With r2SCAN, we obtain for Mo2RhIr in Pmmm a mean atomic volume of 14.6 Å^3/atom.

With r2SCAN, we obtain for SnSi3 in P3m1, No. 156 a lowest Γ-point phonon frequency excluding acoustic modes (imaginary reported as negative) of 75.80 cm^-1, an isotropic average of the lattice thermal conductivity tensor at 300 K of 54.64 W/m·K, a lattice thermal conductivity perpendicular to the c axis at 300 K of 64.23 W/m·K, a phonon thermal conductivity along the c-axis at 300 K of 35.44 W/m·K and an average κL at 300 K (isotopically pure) of 63.02 W/m·K.

With GFN1-xTB (tight binding), we obtain for wurtzite InAs in P63mc, No. 186 (+1.6% [0001] uniaxial strain, lateral dimensions fixed) a ΔE vs. the undeformed cell of 2.011 meV atom⁻¹ and a uniaxial stress (tension positive) of 1.435 GPa.

With LDA, we obtain for Ti3Cu2Al3 in P3m1 a magnetic moment of 0.00 Bohr magnetons per atom.